| Formula | Space group | System | Method | Result |
|---|---|---|---|---|
| CoFeTaTi | F$\bar{4}$3m, no. 216 | - | DFT-r2SCAN | density of states within about 0.2 eV of the Fermi energy 0.593 states/eV per atom; average Fermi velocity 3.437 10⁵ m/s; degree of spin polarisation around E$_{F}$ 64.12 %; maximum atom-resolved spin moment 1.461 Bohr magnetons |
| Mo$_{2}$S$_{3}$Te | - | W-on-Mo substitution (next to 4 S and 2 Te) in a sheet, 1 of 12 replaced | DFT-r2SCAN | unit-cell parameter a 3.275 Å; lattice constant b 5.637 Å; vertical height h between the lowest and highest atoms 3.479 Å; mean dopant–neighbour distance over the 6 closest atoms 2.507 Å; per-atom area change ΔA/A$_{0}$ 0.023 % |
| Cs2NiAs2 | C2/c | Se substituting for As, 1 in 12 | DFT-PBEsol | net spin magnetic moment per cell 1 Bohr magnetons; maximum atom-resolved spin moment 0.209 Bohr magnetons |
| CuGa$_{4}$Pt | P4/mmm, no. 123 | - | SevenNet-l3i5 (machine-learned potential) | E$_{f}$ -0.34 eV/atom |
| BaMnP$_{2}$Se$_{8}$(10$\bar{1}$0) slab | P$\bar{3}$, no. 147 | 5.3 Å thick | DFT-r2SCAN | work function Φ 5.45 eV |
| TaTiW | P3m1, no. 156 | - | SevenNet-0 (machine-learned potential) | E$_{f}$ -0.16 eV/atom |
| NbPdZr$_{2}$ | P4/mmm, no. 123 | - | DFT-PBEsol | V/N 18.7 Å3/atom |
| GeHf$_{2}$O$_{8}$Sn | Cmm2, no. 35 | Pb-on-Sn substitution, 1 of 4 replaced | DFT-r2SCAN | substitution energy E$_{sub}$ 2.88 eV |